DFT results

1. the gas-phase dissociation AlMe3(AsH3) → AlMe2(AsH3) + CH3: B2GP-PLYP-D3(BJ)//ωB97X-D3(BJ) (remark: not checked against measurements) energy required to break the bond at T = 0 K 3.51 eV
2. the gas-phase dissociation ReCl4 → ReCl3 + Cl: PBE0-D3(BJ)//ωB97X-D3(BJ) (remark: not checked against measurements) energy required to break the bond at T = 0 K 3.28 eV
3. cleavage of the AsBr–O bond in gas-phase AsOBr: CCSD(T)//ωB97X-D3(BJ) (remark: not checked against measurements) energy required to break the bond at T = 0 K 5.16 eV
4. the gas-phase dissociation TiF(NH2) → TiF + NH2: B2GP-PLYP-D3(BJ)//ωB97X-D3(BJ) (remark: not checked against measurements) energy required to break the bond at T = 0 K 4.04 eV
5. gas-phase dissociation Hf(NMe2)2(OEt) → Hf(NMe2)2 + OEt: B2GP-PLYP-D3(BJ)//ωB97X-D3(BJ) (remark: not checked against measurements; a structure keeps a stray imaginary mode) energy required to break the bond at T = 0 K 5.00 eV
6. gas-phase dissociation GaMe2(dmae) → GaMe(dmae) + CH3, dmae: 2-dimethylaminoethoxo: r2SCAN-D4//ωB97X-D3(BJ) (remark: not checked against measurements) energy required to break the bond at T = 0 K 3.02 eV
7. cleavage of the SiBrI–Br bond in gas-phase SiBr2I: CCSD(T)//ωB97X-D3(BJ) (remark: not checked against measurements) energy required to break the bond at T = 0 K 2.16 eV
8. gas-phase dissociation MgEt(NH2) → MgEt + NH2: PBE0-D3(BJ)//ωB97X-D3(BJ) (remark: not checked against measurements) energy required to break the bond at T = 0 K 3.34 eV
9. cleavage of the TiI–O bond in gas-phase TiOI: r2SCAN-D4//ωB97X-D3(BJ) (remark: not checked against measurements) energy required to break the bond at T = 0 K 7.12 eV
10. cleavage of the TaCl3(OCH2CF3)–Cl bond in gas-phase TaCl4(OCH2CF3): B2GP-PLYP-D3(BJ)//ωB97X-D3(BJ) (remark: not checked against measurements) energy required to break the bond at T = 0 K 3.97 eV
11. dissociation of gaseous HfF2(OH)2 into HfF2(OH) and OH: B2GP-PLYP-D3(BJ)//ωB97X-D3(BJ) (remark: not checked against measurements) energy required to break the bond at T = 0 K 5.76 eV
12. cleavage of the MoBr3–Cl bond in gas-phase MoClBr3: ωB97M-V//ωB97X-D3(BJ) (remark: not checked against measurements) energy required to break the bond at T = 0 K 3.34 eV
13. cleavage of the CrCl–O bond in gas-phase CrOCl: PBE0-D3(BJ)//ωB97X-D3(BJ) (remark: not checked against measurements) energy required to break the bond at T = 0 K 4.62 eV
14. cleavage of the Cu(OH2)–Cl bond in gas-phase CuCl(OH2): PBE0-D3(BJ)//ωB97X-D3(BJ) (remark: not checked against measurements) energy required to break the bond at T = 0 K 4.60 eV
15. gas-phase dissociation InMe2Ph → InMe2 + Ph: r2SCAN-D4//ωB97X-D3(BJ) (remark: not checked against measurements) energy required to break the bond at T = 0 K 2.87 eV
16. the gas-phase dissociation Ga(NMe2) → Ga + NMe2: ωB97M-V//ωB97X-D3(BJ) (remark: not checked against measurements) energy required to break the bond at T = 0 K 3.06 eV
17. the gas-phase dissociation Mo(NtBu)Br2 → Mo(NtBu)Br + Br: r2SCAN-D4//ωB97X-D3(BJ) (remark: not checked against measurements) energy required to break the bond at T = 0 K 3.70 eV
18. gas-phase dissociation Mo(MeCp)(CO)2(NO) → Mo(MeCp)(CO)(NO) + CO: ωB97M-V//ωB97X-D3(BJ) (remark: not checked against measurements) energy required to break the bond at T = 0 K 2.02 eV
19. gas-phase dissociation ZnMe2(NMe3) → ZnMe(NMe3) + CH3: PBE0-D3(BJ)//ωB97X-D3(BJ) (remark: not checked against measurements) energy required to break the bond at T = 0 K 3.05 eV
20. cleavage of the ZrF2Cl–Cl bond in gas-phase ZrF2Cl2: PBE0-D3(BJ)//ωB97X-D3(BJ) (remark: not checked against measurements) energy required to break the bond at T = 0 K 4.97 eV
21. gas-phase dissociation CuCp(NH3) → Cu(NH3) + Cp: B2GP-PLYP-D3(BJ)//ωB97X-D3(BJ) (remark: not checked against measurements) energy required to break the bond at T = 0 K 3.36 eV
22. the gas-phase dissociation Hf(CF3)Cl3 → HfCl3 + CF3: PBE0-D3(BJ)//ωB97X-D3(BJ) (remark: not checked against measurements) energy required to break the bond at T = 0 K 3.01 eV
23. cleavage of the RuF2Cl–F bond in gas-phase RuF3Cl: r2SCAN-D4//ωB97X-D3(BJ) (remark: not checked against measurements; a ground state's spin is unsure) energy required to break the bond at T = 0 K 3.65 eV
24. gas-phase dissociation GeMe3F → GeMe3 + F: PBE0-D3(BJ)//ωB97X-D3(BJ) (remark: not checked against measurements) energy required to break the bond at T = 0 K 5.60 eV